First-principles data

r2SCAN predicts that solute Y atoms in tantalum carbide (TaC) [Fm-3m] (chemical potentials bounded by the elemental phases or spontaneous vacancy formation, competing compounds not considered) (remark: this method missed its lab check) has an activation energy for Ta-vacancy-mediated diffusion at equilibrium under Ta-rich conditions, referenced to the most stable site of 8.00 eV and an equilibrium activation energy Q for diffusion via Ta vacancies in the C-rich limit, measured from its lowest-energy site of 7.37 eV.